Calculated properties

We ran r²SCAN+D3(BJ) on C3H6N10Te3 (#1) (under 2 GPa) and found that its lattice constant a is 3.889 Å, its lattice constant b is 7.863 Å, its lattice constant c is 8.789 Å, its density is 3.606 g/cm³, its mean distance to the nearest neighbour is 1.354 Å and its mean distance from the Te site to its first shell of neighbours is 2.320 Å. We ran GGA-PBEsol on intermetallic Sc4IrNi2Zn (#166) and found that its volume is 16.2 Å³/atom.